Computed values

NbVO5 in Pnma, No. 62, sulfur-on-oxygen substitution (site 4 of 4), sublattice concentration 1/20 by GW (G0W0@r²SCAN) → calculated widest gap near the Fermi level 2.958 eV, calculated gap between filled and empty levels 2.958 eV